r²SCAN ΔSCF gives an O atom (of a hydroxyl; neighbours Zn at 1.91 Å (which has 4 O), Ga at 2.13 Å (5 O), In at 2.31 Å (6 O); H at 0.979 Å; 0.98 Å from the defect) at interstitial H (charge +1; as a hydroxyl; nearest metals Zn at 2.2 Å, In at 2.5 Å, In at 2.6 Å, Ga at 2.6 Å and In at 2.7 Å) in amorphous InGaZnO4 (remark: a learned potential made the glass; without the cell's charged background, about 0.2 eV higher per unit of positive charge) an O 1s binding energy relative to the average for oxygen in the defect-free film of 1.96 eV.
HSE06 ΔSCF on r²SCAN geometries gives an O vacancy complexed with substitutional Ge on the Si site in α-quartz O$_{2}$Si (P3$_{2}$21, no. 154) (charge +2, atom: O with 3 Si at 1.77 to 1.82 Å, 1.8 Å from the defect) (remark: such values missed their lab check; an unsure alignment) a change in oxygen 1s binding energy from its perfect-crystal value of 3.55 eV.